First-principles data

mBEEF run on gadolinium titanate pyrochlore, substitutional P impurity at the O site (P_O) (next to 4 Gd), 1 in 28 (remark: doubtful: it includes the strain energy of another functional's geometry) finished: substitution energy = 9.4 eV